{"formula": "cubic Nb-Ir-Sn compound NbIrSn", "sg": "F-43m", "xc": "DFT (LDA)", "remark": "without LO-TO splitting", "ω_max(Γ) [cm^-1]": 201}
{"formula": "InBPAs", "sg": "P3m1", "xc": "DFT-r2SCAN", "remark": "without LO-TO splitting", "ω_max(Γ) [cm^-1]": 697}
{"formula": "tetragonal zirconium telluride ZrTe", "sg": "P4/nmm", "case": "-2.4% biaxial strain in the (001) plane", "xc": "r²SCAN+D3(BJ)", "remark": "without LO-TO splitting", "ω_max(Γ) [cm^-1]": 208}
{"formula": "cubic Pt-Sn compound Pt7Sn", "sg": "Fm-3m", "xc": "PET-MAD-S 1.6 (machine-learned potential)", "remark": "without LO-TO splitting", "ω_max(Γ) [cm^-1]": 190}
{"formula": "FrAu2CuSe2", "sg": "C2/m", "case": "+2% uniaxial strain along [010], other dimensions held", "xc": "DFT-PBEsol", "remark": "without LO-TO splitting", "ω_max(Γ) [cm^-1]": 306}
{"formula": "cubic Pt-Ag compound PtAg3", "sg": "Pm-3m", "case": "+1% biaxial strain in the (111) plane", "xc": "PET-OMAD-S (machine-learned potential)", "remark": "without LO-TO splitting", "ω_max(Γ) [cm^-1]": 183}
{"formula": "orthorhombic Rb2TeS2", "sg": "Cmc21", "xc": "PET-OMAD-S+D3(BJ) (machine-learned potential)", "remark": "without LO-TO splitting", "ω_max(Γ) [cm^-1]": 318}
{"formula": "LaY2In", "sg": "Pmm2", "xc": "DFT-PBEsol", "remark": "without LO-TO splitting", "ω_max(Γ) [cm^-1]": 145}
{"formula": "rhombohedral lanthanum lutetium aluminum oxide La2LuAlO6", "sg": "R-3", "xc": "PET-OMat-S (machine-learned potential)", "remark": "without LO-TO splitting", "ω_max(Γ) [cm^-1]": 679}
{"formula": "orthorhombic InGaNBi", "sg": "Pmn21", "xc": "PET-OMat-S (machine-learned potential)", "remark": "without LO-TO splitting", "ω_max(Γ) [cm^-1]": 509}
{"formula": "Li3BN2", "sg": "P42/mnm", "case": "at 10 GPa", "xc": "PET-OMat-S (machine-learned potential)", "remark": "without LO-TO splitting", "ω_max(Γ) [cm^-1]": 1763}
{"formula": "tetragonal strontium calcium oxide SrCaO2", "sg": "P4/mmm", "case": "at 2 GPa", "xc": "DFT-PBEsol", "remark": "without LO-TO splitting", "ω_max(Γ) [cm^-1]": 387}